Formula	System	Method	Remark	Result
gaseous GeF4(NCMe)	NCMe: acetonitrile	PBE0-D3(BJ)	-	shortest Ge-F distance, centre to ligand 1.702 Å; largest Ge-F separation between central Ge and a ligand F 1.712 Å; coordination bond length Ge-N, central atom to ligand 2.288 Å; intrinsic atomic orbital charge on the central Ge 1.97 e; q_Bader(Ge), central atom 2.73 e
gaseous GeF4(PH3)⁻	doublet, in loosely held pieces, anion of: tetrafluoro(phosphine)germanium	ωB97X-D3(BJ)	-	minimum Ge-F distance 1.772 Å; d(Ge–P) 4.134 Å
gaseous GeF4(OH2)⁺	doublet, in loosely held pieces, cation of: aquatetrafluorogermanium	ωB97X-D3(BJ)	DFT may falsely share the charge between the ion's pieces	minimum Ge-F distance 1.673 Å; d(Ge–O) 3.992 Å